Simulation summary

Formula  Symmetry  Case  Method  Isotropic ¹³C hyperfine coupling a [MHz]  Axial ¹³C hyperfine coupling b (A∥ = a + 2b) [MHz]  Net spin on the atom (in its Voronoi cell) [electrons]  Net s spin on the atom (in its PAW sphere) [electrons]  Net p spin on the atom (in its PAW sphere) [electrons]
4H-SiC  P63mc  vacancy-fluorine pair (V_C–F_C), 4H polytype, charge +2, spin 1/2, on the quasi-cubic site of C and the quasi-cubic site of C, about C1 symmetry, nucleus: C with 4 Si at 1.87 to 1.89 Å, 1.87 Å from the atom with the most spin  HSE06 hybrid DFT  26.5  5.47  0.056  0.004  0.027